First-principles data

| Crystal | Case | Functional | Remark | Result |
|---|---|---|---|---|
| hydroxylated monoclinic HfO2(-111), with 2.3 terminal OH and 2.3 bridging OH per nm² | O atom (in C5H6HfO; bonded to H and Hf, and to Hf of the surface) of the adsorbed product of the step (O)2Hf(C5H5)(NMe2)* + H2O → (O)2Hf(C5H5)(OH)* + HNMe2 (earlier: HfCp(NMe2)3 binds at O-H and loses NMe2 as HNMe2, then the grafted group loses NMe2 as HNMe2 to another O-H), coverage 0.76 per nm² | r2SCAN ΔSCF on r2SCAN+rVV10 geometries | not checked against measurements; the product may have lower forms | ΔE_B(O 1s) relative to O bound to 2 H in H2O(g) -3.35 eV; O 1s CLS in the initial-state approximation, relative to O bonded to 2 H in an isolated H2O molecule -0.08 eV; screening contribution to the O 1s binding energy shift with respect to O bound to 2 H atoms in gaseous H2O -3.27 eV |
| (001)Si/SiO2 structure (model no. 2) | O atom (bonded to 2 Si at 1.59 to 1.60 Å with an angle of 168°; 1.5 Å from the defect's centre; 0.3 Å into the amorphous SiO2 from the interface) at a regular Si-Si bond with added H and Cl (charge 0; 1.0 Å into the Si from the interface) in a stack | PBEsol ΔSCF on HSE06 geometries | atoms' shifts narrowly missed their lab check; one small model of the interface | O 1s core-level shift (CLS) referenced to the same atom in the defect-free cell 0.42 eV; initial-state component of the O 1s CLS vs. the same atom in the defect-free cell 0.33 eV; core-hole screening contribution to the O 1s shift with respect to the same atom in the absence of the defect 0.09 eV |